Computed values

HSEsol predicts that pyrite-type ruthenium diselenide (at 6 GPa) has a theoretical Eg of 1.19 eV. Measurements on RuSe2 (Pa-3) at ambient pressure find a band gap of 0.9 eV.

HSE06 predicts that PbTiO3 (P4/mbm) has a theoretical Eg of 2.77 eV.